Calculated properties

With strained cells' levels (r2SCAN, without spin-orbit coupling), we obtain for Cu2ZnSiTe4 (I-4, No. 82) (temperature: 900, bands: hse06, carriers: holes, doping: 19) a deformation potential constant for holes of 2.2 eV.
Calculations on ordered In0.5Al0.5P (I-42d, No. 122) (temperature: 300, bands: hse06, carriers: holes, doping: 19) with strained cells' levels (r2SCAN, without spin-orbit coupling) yield a deformation potential constant for holes of 1.6 eV.